formula	symmetry	system	method	result
Rh4Ir2In2BC	I4/mmm	on the lattice of Rh4Ni2In2BC	SCAN	DOS within ~0.2 eV of E_F 0.456 states/eV per atom
Co₄Cu₃	I4/mmm	-	MACE-MPA-0 (machine-learned potential)	elastic stiffness coefficient c44 105.0 GPa; ν_H 0.293; polycrystalline P-wave velocity 5.291 km s⁻¹; polycrystalline shear wave velocity 2.861 km s⁻¹; Debye temperature derived from elastic moduli 422.6 K
CoPdAu₂Sn₄	C2/m	biaxial ε_∥ = -2.4%, (100) plane	DFT-r2SCAN	DOS within ~0.2 eV of E_F 0.505 states/eV per atom; strain energy 13.51 meV/atom; average in-plane stress (tensile positive) -4.177 GPa
Al₃LuSc₂O₉	P3m1	-	DFT-HSE06	calculated E_g^dir 3.713 eV